Simulation summary

SevenNet-0 (machine-learned potential) run on CsRb₂SbF₆ (R3) finished: formation enthalpy = -2.62 eV per atom
HSE06 hybrid DFT run on zinc-blende MnN (F-43m) finished: formation enthalpy = 0.57 eV per atom
DFT (PBEsol) run on KNO3 (R3m) finished: formation enthalpy = -1.12 eV per atom [observed: KNO3 (niter, Pnma): formation enthalpy -117.76 kcal/mol (298 K)]
PET-OMat-S (machine-learned potential) run on CdHg3Te4 (Pmm2) finished: formation enthalpy = -0.23 eV per atom
WC run on vanadium aluminum antimonide V₆AlSb (Pm3̄) (remark: doubtful: it includes the strain energy of another functional's geometry) finished: formation enthalpy = -0.16 eV per atom
DFT (PBEsol) run on WRuCu2 (Cmcm) finished: formation enthalpy = 0.21 eV per atom
r2SCAN meta-GGA run on magnesium hafnium nitride MgHfN₂ (R3̄m) finished: formation enthalpy = -1.76 eV per atom
SOGGA run on PtIn2 (Fm-3m) finished: formation enthalpy = -0.46 eV per atom